| Formula | Symmetry | Method | Result | lab value |
|---|---|---|---|---|
| monoclinic NaSi | C2/c, no. 15 | r²SCAN+rVV10 | mass per unit volume 1.83 g/cm^3; E$_{compound}$ − E$_{competing}$ phases -62 meV/atom; atomisation energy per atom 3.04 eV/atom | - |
| hexagonal InKMo$_{3}$O$_{8}$ | P6$_{3}$mc, no. 186 | r²SCAN | mass per unit volume 4.53 g/cm^3; E$_{compound}$ − E$_{competing}$ phases 215 meV/atom; atomisation energy per atom 5.16 eV/atom | - |
| trigonal CsHf$_{6}$N$_{9}$Sr | P312, no. 149 | r²SCAN | mass per unit volume 9.29 g/cm^3; E$_{compound}$ − E$_{competing}$ phases 39 meV/atom; atomisation energy per atom 6.59 eV/atom | - |
| monoclinic KN$_{8}$NaSr$_{2}$Ta$_{2}$Ti$_{2}$ | Pm, no. 6 | r²SCAN | mass per unit volume 5.48 g/cm^3; atomisation energy per atom 5.62 eV/atom | - |
| Nb2B3Sb | Imma | r²SCAN | mass per unit volume 6.85 g/cm^3; E$_{compound}$ − E$_{competing}$ phases 89 meV/atom; atomisation energy per atom 6.26 eV/atom; DOS at the Fermi level 0.24 per eV per atom | - |
| Sc2Nb3Si4 | P21/c | r²SCAN | mass per unit volume 5.28 g/cm^3; E$_{compound}$ − E$_{competing}$ phases -83 meV/atom; atomisation energy per atom 5.98 eV/atom; DOS at the Fermi level 0.42 per eV per atom | - |
| tetragonal CdHg$_{2}$MgS$_{4}$ | I-42m, no. 121 | r²SCAN+rVV10 | mass per unit volume 5.62 g/cm^3; E$_{compound}$ − E$_{competing}$ phases 42 meV/atom; atomisation energy per atom 2.82 eV/atom | - |
| Al2SbSe | R3m | r²SCAN+D4 | mass per unit volume 3.87 g/cm^3; E$_{compound}$ − E$_{competing}$ phases 134 meV/atom; DOS at the Fermi level 0.02 per eV per atom | - |
| tetragonal AsAu | P4$_{2}$/mmc, no. 131 | r²SCAN | mass per unit volume 9.31 g/cm^3; E$_{compound}$ − E$_{competing}$ phases 8 meV/atom; atomisation energy per atom 3.18 eV/atom; DOS at the Fermi level 0.17 per eV per atom | - |
| cubic AlCu$_{12}$ | Im-3, no. 204 | r²SCAN | mass per unit volume 8.43 g/cm^3; E$_{compound}$ − E$_{competing}$ phases 103 meV/atom; atomisation energy per atom 3.83 eV/atom; DOS at the Fermi level 0.37 per eV per atom | - |
| trigonal Bi$_{2}$O$_{12}$Re$_{3}$ | P-3m1, no. 164 | r²SCAN | mass per unit volume 6.63 g/cm^3; E$_{compound}$ − E$_{competing}$ phases 137 meV/atom; atomisation energy per atom 5.12 eV/atom; DOS at the Fermi level 0.25 per eV per atom | - |
| monoclinic IrS$_{6}$ScY$_{2}$ | P2$_{1}$/c, no. 14 | r²SCAN | mass per unit volume 5.07 g/cm^3; E$_{compound}$ − E$_{competing}$ phases 72 meV/atom; atomisation energy per atom 5.52 eV/atom | - |
| orthorhombic CoFeTa | Imma, no. 74 | r²SCAN | mass per unit volume 12.53 g/cm^3; E$_{compound}$ − E$_{competing}$ phases 87 meV/atom; atomisation energy per atom 5.87 eV/atom; DOS at the Fermi level 1.13 per eV per atom | - |
| Bi7Ni4PO24 | Pmm2 | r²SCAN+U | mass per unit volume 8.07 g/cm^3; E$_{compound}$ − E$_{competing}$ phases 123 meV/atom; DOS at the Fermi level 0.05 per eV per atom | - |
| rhombohedral Li$_{23}$N$_{23}$Zr$_{12}$ | R3, no. 146 | r²SCAN | mass per unit volume 4.30 g/cm^3; E$_{compound}$ − E$_{competing}$ phases 32 meV/atom | - |
| NbCu2Au15In2 | C2/m | HSE06 | mass per unit volume 16.29 g/cm^3; E$_{compound}$ − E$_{competing}$ phases 13 meV/atom | - |
| monoclinic Al$_{2}$S$_{3}$ | Cc, no. 9 | r²SCAN | mass per unit volume 2.28 g/cm^3; atomisation energy per atom 4.45 eV/atom | Al2S3 (P61): cohesive energy = 4.59 eV per atom (heats of formation); Al2S3 (wurtzite): density = 2550 kg/m³, or 2.55 g/cm³ |
| orthorhombic BaCu$_{2}$NiSr | Cmcm, no. 63 | r²SCAN | mass per unit volume 5.39 g/cm^3; E$_{compound}$ − E$_{competing}$ phases 89 meV/atom; atomisation energy per atom 3.21 eV/atom; DOS at the Fermi level 0.56 per eV per atom | - |
| rhombohedral Ca$_{5}$STe$_{4}$ | R-3m, no. 166 | r²SCAN+rVV10 | mass per unit volume 4.11 g/cm^3; E$_{compound}$ − E$_{competing}$ phases 33 meV/atom; atomisation energy per atom 4.42 eV/atom | - |
| orthorhombic Ba$_{2}$HHfLuO$_{5}$ | Cmcm, no. 63 | r²SCAN | mass per unit volume 7.84 g/cm^3; E$_{compound}$ − E$_{competing}$ phases 25 meV/atom; atomisation energy per atom 6.27 eV/atom | - |
| trigonal Pt$_{2}$Ru | P-3m1, no. 164 | r²SCAN | mass per unit volume 18.51 g/cm^3; atomisation energy per atom 5.86 eV/atom; DOS at the Fermi level 1.264 per eV per atom | - |
| rhombohedral GaS$_{3}$Sc | R3m, no. 160 | r²SCAN+rVV10 | mass per unit volume 3.31 g/cm^3; atomisation energy per atom 4.79 eV/atom | - |
| K7LaRhTa7O24 | R3m | r²SCAN | mass per unit volume 7.07 g/cm^3; E$_{compound}$ − E$_{competing}$ phases 5 meV/atom; atomisation energy per atom 6.34 eV/atom | - |
| triclinic Ca$_{2}$KLiMg$_{2}$Mn$_{2}$O$_{24}$P$_{6}$V$_{2}$ | P1, no. 1 | r²SCAN+U | mass per unit volume 3.45 g/cm^3; E$_{compound}$ − E$_{competing}$ phases 23 meV/atom | - |